We ran LDA on beta-N₄Si₃ in P6₃/m, #176 (started as P63) and found that its energy relative to the P63/m phase is 0.00 meV per atom.